harmonic transition-state theory on RPBE//rev-vdW-DF2 gives the bond scission of adsorbed NH2 that gives NH* and H* on rhodium (211) a log10 of the forward rate constant in s⁻¹ (200 °C) of 0.1, a log10 of the forward rate constant in s⁻¹ (300 °C) of 2.4, a log10 of the forward rate constant in s⁻¹ (400 °C) of 4.0 and a log10 of the backward rate constant in s⁻¹ (300 °C, per site at unit coverages) of 4.4.
harmonic transition-state theory on optB88-vdW//rev-vdW-DF2 gives the reaction Rh(acac)(CO)2* + H* → Rh(CO)2* + Hacac* on Al/Rh-terminated RhAl(110) (Hacac: acetylacetone (enol), acac: acetylacetonate) (remark: the same calculation in rev-vdW-DF2 missed its lab check on barriers; the saddle is only one stage's, and another may be higher; DFT didn't follow the whole path) a log10 of the forward rate constant in s⁻¹ (200 °C, per site at unit coverages) of 0.6, a log10 of the forward rate constant in s⁻¹ (300 °C, per site at unit coverages) of 3.1, a log10 of the forward rate constant in s⁻¹ (400 °C, per site at unit coverages) of 4.9 and a log10 of the backward rate constant in s⁻¹ (300 °C, per site at unit coverages) of 3.0.